First-principles data

We ran r²SCAN on tetragonal SiS2 in I-42d and found that its shortest Si–S bond length is 2.14 Å. When FeB-type YbCu is calculated with r²SCAN, the shortest Cu–Cu distance is 2.50 Å and the shortest Yb–Cu bond length is 2.93 Å. We ran r²SCAN+rVV10 on CuHg2GaSe4 in I-4 and found that its shortest Cu–Se bond length is 2.39 Å, its shortest Ga–Se bond length is 2.42 Å and its shortest Hg–Se bond length is 2.66 Å. When Cd4Te3Se in P-43m is calculated with r²SCAN+rVV10, the shortest Cd–Se bond length is 2.68 Å and the shortest Cd–Te bond length is 2.81 Å. When tetragonal Gd2Mo3O12 is calculated with r²SCAN, the shortest Mo–O bond length is 1.75 Å and the shortest Gd–O bond length is 2.27 Å. When SnIr2S5 in P2/m is calculated with r²SCAN+rVV10, the shortest S–S distance is 2.24 Å, the shortest Ir–S bond length is 2.32 Å and the shortest Sn–S bond length is 2.39 Å. When ZrNb3C4 in R-3m is calculated with r²SCAN, the shortest Nb–C bond length is 2.25 Å and the shortest Zr–C bond length is 2.32 Å. When ZnGaAlO4 in Imma is calculated with r²SCAN, the shortest Al–O bond length is 1.91 Å, the shortest Zn–O bond length is 1.96 Å and the shortest Ga–O bond length is 1.98 Å. We ran r²SCAN+rVV10 on alpha-SnO and found that its shortest Sn–O bond length is 2.22 Å. We ran r²SCAN on ScPtIn in P-62m and found that its shortest Pt–In bond length is 2.71 Å and its shortest Sc–Pt bond length is 2.91 Å. When TeO3 in R-3c is calculated with r²SCAN, the shortest Te–O bond length is 1.92 Å. When Ge2VI6 in C2/m is calculated with r²SCAN+U+rVV10, the shortest V–I bond length is 2.87 Å and the shortest Ge–I bond length is 2.98 Å. When ordered W0.5Mo0.5Te2 in Cm is calculated with r²SCAN+rVV10, the shortest Mo–Te bond length is 2.70 Å and the shortest W–Te bond length is 2.70 Å. We ran r²SCAN on low-pressure Mg3BN3 and found that its shortest B–N bond length is 1.34 Å and its shortest Mg–N bond length is 2.04 Å. We ran r²SCAN on LaP2 in Cc and found that its shortest P–P distance is 2.18 Å and its shortest La–P bond length is 2.94 Å. When Ba2Bi2O5 in P21/c is calculated with r²SCAN, the shortest Bi–O bond length is 2.06 Å and the shortest Ba–O bond length is 2.58 Å. We ran r²SCAN+rVV10 on β-As2Te3 in R-3m and found that its shortest As–Te bond length is 2.83 Å. When Ca4NiO6 in R-3c is calculated with r²SCAN, the shortest Ni–O bond length is 1.91 Å and the shortest Ca–O bond length is 2.28 Å. When CuGeO3 in P21/c is calculated with r²SCAN, the shortest Ge–O bond length is 1.78 Å and the shortest Cu–O bond length is 1.87 Å. We ran r²SCAN on BaYCoMnO5 in Pm and found that its shortest Co–O bond length is 1.94 Å, its shortest Mn–O bond length is 1.96 Å, its shortest Y–O bond length is 2.36 Å and its shortest Ba–O bond length is 2.72 Å. When ZrNi2Si2 in I4/mmm is calculated with r²SCAN, the shortest Ni–Si bond length is 2.25 Å and the shortest Zr–Si bond length is 2.90 Å. When SrRh in R-3m is calculated with r²SCAN+rVV10, the shortest Rh–Rh distance is 2.48 Å and the shortest Sr–Rh bond length is 3.20 Å. We ran r²SCAN+rVV10 on Ac2GeAt2 in R-3m and found that its shortest Ac–Ge bond length is 3.20 Å and its shortest Ac–At bond length is 3.51 Å. When ordered ZnSe0.2S0.8 in I-4m2 is calculated with r²SCAN, the shortest Zn–S bond length is 2.34 Å and the shortest Zn–Se bond length is 2.43 Å.